DFT results

Calculations on rhombohedral Ni2MgBiO6 [R3] with r2SCAN+U yield a plasma frequency of 1.90 eV, a rms Fermi velocity of 2.77 ×10⁵ m/s, a resistivity times mean free path of 40.1 ×10⁻¹⁶ Ω m², a lowest plasma frequency of 1.75 eV, a highest plasma frequency of 2.17 eV and a resistivity times mean free path along best axis of 33.4 ×10⁻¹⁶ Ω m².